1. lithium hexafluorosilicate (P312): r2SCAN, of the electrons alone, at long wavelengths n 1.386, optical anisotropy Δn 0.014
2. SrCaICl3 (P21): r2SCAN+rVV10 volume 29 Å³/atom
3. Laves phase Mg$_{2}$Ir$_{3}$Si: DFT (r2SCAN) bandwidth of hyperbolic dispersion 0.00 eV, CIELAB chroma 5, lightness in CIE L*a*b* colour space 80, a* (+ red, − green) -1, CIE 1976 colour parameter b* 5, plasma energy (minimum over polarisation directions) 3.34 eV
4. CsPt2Se3 (R-3m): r2SCAN, of the electrons alone optical anisotropy Δn 1.142, n 2.896